CaAl2Se4 (I422, tetragonal) by HISS → calculated smallest direct gap 4.324 eV
Yb2OS2 (P21/c) by GAM (remark: 4f levels left out) → calculated smallest direct gap 3.039 eV
Zr3Al2O (P4132), (001) surface, 5.5 Å film by HSE06 (remark: doubtful: the gap is so narrow that the bands may be crossed or inverted) → calculated smallest direct gap 0.214 eV
InAl3P4 (Cm, monoclinic) by PBEsol+D3(BJ) → calculated smallest direct gap 1.694 eV